First-principles data

Task: estimate the HISS result for an O dangling bond with three Hf back bonds close to the interface of amorphous HfO2 on monolayer MoS2 (1.5 Å into the amorphous HfO2 from interface 2) (remark: one site in one model; shallow levels aren't counted; the defect moves or rebonds away from this site).
Answer: stable charge state with the Fermi level at the VBM of monolayer MoS2 1 e and energetically favored charge state for a Fermi energy at the bottom of the conduction band of single-layer MoS2 -1 e